r2SCAN gives the tungsten silicide WSi2 (space group I4/mmm) (C11b-type structure, fully relaxed shear deformation in the (001)[100] system) (remark: past the first instability in r2SCAN) a shear force per unit deformed area at 24.5% shear strain of 41.0 GPa, a shear force per unit deformed area at 26.2% shear strain of 40.1 GPa and a shear force per unit deformed area at 28% shear strain of 36.1 GPa.
r2SCAN+rVV10 predicts that the tetragonal (P42/nmc) phase of ZrO2 doped with Al on 6.25% of cation sites, with 1.56% of the O sites vacant for charge compensation (coherent with the (111) plane of the polar phase at -3% biaxial strain, in its own most stable orientation, one SQS supercell (Zr30Al2O63)) has a volume per cation of 33.25 Å^3 and an average in-plane normal stress, (σ_1 + σ_2)/2, tension positive of -2.6 GPa.